Simulation summary

amorphous SiO2 with 4.1 OH per nm², reaction [C11H19O2]* + HfCp(NMe2)3 → NMe2* + [C11H19O2]Hf(C5H5)(NMe2)2* (HfCp(NMe2)3 = (cyclopentadienyl)tris(dimethylamido)hafnium) at a full inhibitor layer of 2,2,6,6-tetramethyl-3,5-heptanedione (enol) (bound by Hthd + OH* → C11H19O2* + H2O; 1.4 per nm²), less one molecule per cell,, 1.45 nm² cell, gas at 10 Pa by transition-state theory on r2SCAN+rVV10 (remark: not checked against measurements; an unconfirmed saddle; one patch of a glass that a learned potential made; the slab has a lower form; with estimated vibrations) → log10 of the prefactor of the reaction from the adsorbed state in s⁻¹ (250 °C) 10.2, log10 of the rate constant of the reaction from the adsorbed state in s⁻¹ (250 °C) -17.7
bare TiN(100), reaction MoCl5 → MoCl4* + Cl* at a full inhibitor layer of hexanethiol (bound by HexSH → C6H13S* + ½ H2; 5.6 per nm²), 1.78 nm² cell, gas at 10 Pa by transition-state theory on r2SCAN+rVV10 (remark: not checked against measurements; from a constrained structure, not a true saddle; the adsorbed precursor is ionized, so this holds only at about one per cell; the inhibitors move aside, over an unknown barrier; the top may be a constrained point on the way into the layer; with estimated vibrations) → log10 of the prefactor of the reaction from the adsorbed state in s⁻¹ (400 °C) 12.2, log10 of the rate constant of the reaction from the adsorbed state in s⁻¹ (400 °C) -9.5
bare Ru(0001), reaction Hf(OtBu)4 → Hf(OtBu)3* + OtBu* (Hf(OtBu)4 = tetrakis(tert-butoxo)hafnium) at a full inhibitor layer of acetylacetone (enol) (bound by Hacac → C5H7O2* + ½ H2; 2.5 per nm²), less one molecule per cell,, 1.57 nm² cell, gas at 10 Pa by transition-state theory on r2SCAN+rVV10 (remark: not checked against measurements; from a constrained structure, not a true saddle; with estimated vibrations) → log10 of the prefactor of the reaction from the adsorbed state in s⁻¹ (250 °C) 11.8, log10 of the rate constant of the reaction from the adsorbed state in s⁻¹ (250 °C) 1.7